Simulation summary

## the reaction CH3CH(CH3)NC(CH3)NC(CH3)CH3* → CH3CH(CH3)NC(CH3)NC(CH2)CH3* + H* on Co/Si-terminated CoSi(100)
harmonic transition-state theory on rev-vdW-DF2 results
remark: this method missed its lab check on barriers
log10 kf(200 °C) in s⁻¹: 11.0
log10 kf(300 °C) in s⁻¹: 11.4
log10 kf(400 °C) in s⁻¹: 11.7
base-10 logarithm of the per-site reverse rate constant in s⁻¹ at 300 °C and unit coverages: 7.7
log10 of the probability of reaction per surface impingement from the gas at 300 °C: 0.0

## decomposition of adsorbed RuO(acac) to adsorbed Ru(acac) and an adsorbed O atom on Ru(10-15), acac: acetylacetonate
harmonic transition-state theory on rev-vdW-DF2 results
remark: this method missed its lab check on barriers
log10 kf(200 °C) in s⁻¹: 6.2
log10 kf(300 °C) in s⁻¹: 7.4
log10 kf(400 °C) in s⁻¹: 8.2
base-10 logarithm of the per-site reverse rate constant in s⁻¹ at 300 °C and unit coverages: 4.6